First-principles data

Compound	Symmetry	System	Functional	Formation energy [eV/atom]	expt.
BiInTeO6	#163	-	r²SCAN	-1.40	-
Y5Ni2Bi	I4/mcm	-	r²SCAN	-0.48	-
VNiPt	#63	-	r²SCAN	-0.39	-
Bi2Ge2S5	#164	-	r2SCAN+D4	-0.29	-
ZnGeO3	C2/c	-	r²SCAN	-1.74	-
Sr2Ir2Zn	#164	-	r2SCAN+rVV10	-0.21	-
Ga20Sn4TeO40	#12	-	r2SCANh	-1.98	-
Cs2Li5Sb2	#164	-	r2SCAN+rVV10	-0.58	-
MnFe3Co4	Im-3m	-	r²SCAN	-0.23	-
MgAl2O4	#35	-	HSE06	-3.08	MgAl2O4 (spinel, Fd-3m): formation enthalpy = -3.404 eV/atom (298.15 K, activity-corrected Al-Mg melt equilibrium)
NaZnHTe	P21/m	-	r2SCAN+rVV10	-0.48	-
BiSc2GaAl4O12	#59	non-spin-polarized	r²SCAN	-2.97	-
CsRbLa2Th2Ti2O12	#99	-	r²SCAN	-3.48	-
MnO2	Pbcn	-	r2SCAN+U	-1.82	MnO2 (pyrolusite, P42/mnm): formation enthalpy = -520 kJ/mol (298 K)
CaLu4ZrN6	C2/m	-	r²SCAN	-1.94	-
NaBa2Th2Os6Si6	#139	-	r²SCAN	-0.66	-
Ti6GaC5Sb	P-6m2	-	r²SCAN	-0.85	-
CoRhGe2	#11	-	r²SCAN	-0.31	-
LiMgFeCr2VO8	#2	-	r²SCAN	-2.39	-
BaCaCdGa2GeO8	#7	-	r²SCAN	-2.28	-
Ta3B4As2	#71	-	r²SCAN	-0.51	-
La6TeO12	#148	-	r²SCAN	-3.27	-
HfSnB	R-3m	-	r²SCAN	-0.59	-
CsGaAl2Sb2Se2	#119	-	r2SCAN+rVV10	-0.71	-